First-principles data

Formula; Space group; Case; Functional; Result
BePtBr6; Ibam; (210) surface; DFT-r2SCAN; γ_surf 0.03 J/m2
BiSr3As3; P2_13; -; r2SCAN+rVV10; magnetic moment per atom 0.00 Bohr magnetons per atom